[DFT (LDA)] Ga2NAs (No. 8): mean density of states in a window of roughly ±0.4 eV centred on EF = 0.064 states/eV per atom
[PBE0] NaGaBr4 (sodium tetrabromogallate) (No. 63): theoretical bandgap = 5.21 eV
[rigid-ion Morse (force field)] ordered Sn0.5Si0.5O2 (No. 65), +2.4% biaxial strain parallel to (010): strain-induced change in total energy = 23.45 meV atom⁻¹, average in-plane stress (tensile positive) = 14.74 GPa
[rev-vdW-DF2] ordered Mo0.75W0.25Te2 (No. 44): cell volume per atom = 25.4 Å3/atom